formula; functional; remark; result
Co₇₃B₁₅Ga₁₂ metallic glass; DFT (r2SCAN); a learned potential made the glass; "specific heat capacity in the harmonic approximation at 500 K 0.447 kJ/(kg K); specific heat capacity in the harmonic approximation at 600 K 0.454 kJ/(kg K)"
Fe₆₁Co₁₆B₁₂Si₁₁ metallic glass; DFT (r2SCAN); a learned potential made the glass; "specific heat capacity in the harmonic approximation at 500 K 0.494 kJ/(kg K); specific heat capacity in the harmonic approximation at 600 K 0.502 kJ/(kg K)"
a-Si₀.₇₅Al₀.₂₅O₁.₃₆₄N₀.₃₄₁; r²SCAN+rVV10; a learned potential made the glass; "specific heat capacity in the harmonic approximation at 500 K 0.977 kJ/(kg K); specific heat capacity in the harmonic approximation at 600 K 1.04 kJ/(kg K)"
amorphous 69.6SnO₂–24.2In₂O₃–6.2SiO₂ (mol%); r²SCAN+rVV10; a learned potential made the glass; "specific heat capacity in the harmonic approximation at 100 K 0.160 kJ/(kg K); specific heat capacity in the harmonic approximation at 150 K 0.237 kJ/(kg K); specific heat capacity in the harmonic approximation at 200 K 0.296 kJ/(kg K); specific heat capacity in the harmonic approximation at 250 K 0.341 kJ/(kg K); specific heat capacity in the harmonic approximation at room temperature 0.374 kJ/(kg K); specific heat capacity in the harmonic approximation at 400 K 0.417 kJ/(kg K)"
a-B₄₇N₄₆C₇ (ρ = 3.114 g/cm³); r²SCAN+rVV10; "a learned potential made the glass; the glass is under strong stress"; "specific heat capacity in the harmonic approximation at 500 K 1.30 kJ/(kg K); specific heat capacity in the harmonic approximation at 600 K 1.46 kJ/(kg K)"
amorphous 70.9Ga₂O₃–29.1ZrO₂ (mol%); r²SCAN+rVV10; a learned potential made the glass; "specific heat capacity in the harmonic approximation at 100 K 0.198 kJ/(kg K); specific heat capacity in the harmonic approximation at 150 K 0.300 kJ/(kg K); specific heat capacity in the harmonic approximation at 200 K 0.380 kJ/(kg K); specific heat capacity in the harmonic approximation at 250 K 0.441 kJ/(kg K); specific heat capacity in the harmonic approximation at room temperature 0.486 kJ/(kg K); specific heat capacity in the harmonic approximation at 400 K 0.544 kJ/(kg K)"
a-Sb₄₀Ge₈Se₅₂; r²SCAN+rVV10; a learned potential made the glass; "specific heat capacity in the harmonic approximation at 100 K 0.198 kJ/(kg K); specific heat capacity in the harmonic approximation at 150 K 0.227 kJ/(kg K); specific heat capacity in the harmonic approximation at 200 K 0.241 kJ/(kg K); specific heat capacity in the harmonic approximation at 250 K 0.248 kJ/(kg K); specific heat capacity in the harmonic approximation at room temperature 0.251 kJ/(kg K); specific heat capacity in the harmonic approximation at 400 K 0.256 kJ/(kg K)"
a-Sb₁₇Se₈₃; r²SCAN+rVV10; a learned potential made the glass; "specific heat capacity in the harmonic approximation at 500 K 0.285 kJ/(kg K); specific heat capacity in the harmonic approximation at 600 K 0.286 kJ/(kg K)"